compound & case & theory & remark & result \\
\hline
gaseous AgCl(PH3) & name: chloro(phosphine)silver & ωB97M-V//ωB97X-D3(BJ) & - & root-mean-square radius of the extra electron's orbital in the relaxed anion 2.8 Å \\
gas-phase reaction GaF3(NHMe2) → GaF3 + HNMe2 & - & ωB97M(2)//PBE0-D3(BJ) & this method missed its lab check & bond dissociation enthalpy at 298 K 178.9 kJ/mol \\